Cs4KReO6 (C2/m) was studied in r2SCAN meta-GGA, where its mean electron mass equals 1.00 m_e. RhSrBa2O6 (Fm-3m) was studied in r2SCAN meta-GGA, where its mean electron mass equals 1.10 m_e. orthorhombic antiperovskite Ca3PN was studied in r2SCAN meta-GGA, where its mean electron mass equals 0.58 m_e. Within r2SCAN meta-GGA, LiPO3 (lithium metaphosphate) (P2_1/c) is found to have a mean electron mass of 0.60 m_e. Within r²SCAN+rVV10, K2RbAsBr6 (R3) is found to have a mean electron mass of 1.70 m_e. Cs4GeBr6 (R-3c) was studied in r²SCAN+rVV10, where its mean electron mass equals 1.70 m_e. Within r2SCAN meta-GGA, MgB4O7 (Cmcm) is found to have a mean electron mass of 0.60 m_e. Within r²SCAN+rVV10, AcNdNa2Te4 (P2/m) is found to have a mean electron mass of 0.50 m_e. PtHgMgO4 (Imma) was studied in r2SCAN meta-GGA, where its mean electron mass equals 0.50 m_e. AuLaSrSe3 (Cmcm) was studied in r²SCAN+rVV10, where its mean electron mass equals 0.25 m_e. Within r²SCAN+rVV10, Pb4CaS5 (Immm) is found to have a mean electron mass of 0.31 m_e. CoAl2O4 (cobalt aluminate) (Fd-3m) was studied in r²SCAN+U, where its mean electron mass equals 4.50 m_e.